ScNiIrGa (I-4m2) / r2SCAN meta-GGA / interband ε2 (0.5 eV) 30 / interband ε2 (0.75 eV) 27 / interband ε2 (1 eV) 34 / interband ε2 (1.25 eV) 28 / interband ε2 (1.5 eV) 22 / interband ε2 (2 eV) 16
hexagonal Ca$_3$CuIn$_3$Sn$_2$ (P-62m) / r2SCAN meta-GGA / interband ε2 (0.5 eV) 11 / interband ε2 (0.75 eV) 16 / interband ε2 (1 eV) 51 / interband ε2 (1.25 eV) 47 / interband ε2 (1.5 eV) 27 / interband ε2 (2 eV) 26
orthorhombic CaAg$_{10}$In$_2$ (Fmmm) / r2SCAN meta-GGA / interband ε2 (0.5 eV) 135 / interband ε2 (0.75 eV) 78 / interband ε2 (1 eV) 46 / interband ε2 (1.25 eV) 25 / interband ε2 (1.5 eV) 18 / interband ε2 (2 eV) 8.8
cubic YScRuRh (F-43m) / r2SCAN meta-GGA / interband ε2 (3 eV) 9.1 / interband ε2 (5 eV) 10
orthorhombic SrCaAg (Pnma) / r2SCAN meta-GGA / interband ε2 (3 eV) 2.3 / interband ε2 (5 eV) 2.6
trigonal Li$_3$CaZn$_8$ (P3m1) / r2SCAN meta-GGA / interband ε2 (0.5 eV) 138 / interband ε2 (0.75 eV) 105 / interband ε2 (1 eV) 47 / interband ε2 (1.25 eV) 32 / interband ε2 (1.5 eV) 30 / interband ε2 (2 eV) 20
tetragonal CaZn$_4$ (I4/mmm) / r2SCAN meta-GGA / interband ε2 (0.5 eV) 45 / interband ε2 (0.75 eV) 42 / interband ε2 (1 eV) 20 / interband ε2 (1.25 eV) 17 / interband ε2 (1.5 eV) 19 / interband ε2 (2 eV) 11
monoclinic Y$_2$MgZr$_3$N$_6$ (C2/m) / r2SCAN meta-GGA / interband ε2 (0.5 eV) 5.0 / interband ε2 (0.75 eV) 13 / interband ε2 (1 eV) 4.6 / interband ε2 (1.25 eV) 2.0 / interband ε2 (1.5 eV) 1.1 / interband ε2 (2 eV) 0.57
tetragonal Sr$_2$PdZn$_4$Ge$_3$ (P-4m2) / r2SCAN meta-GGA / interband ε2 (3 eV) 16 / interband ε2 (5 eV) 7.0
tetragonal La$_2$ScAlO (P4/mmm) / r2SCAN meta-GGA / interband ε2 (3 eV) 9.8 / interband ε2 (5 eV) 5.2
Sc4PdAgZn2 (R-3m) / r2SCAN meta-GGA / interband ε2 (3 eV) 9.0 / interband ε2 (5 eV) 9.1
tetragonal Y$_2$IrPd (P4/mmm) / r2SCAN meta-GGA / interband ε2 (3 eV) 8.9 / interband ε2 (5 eV) 11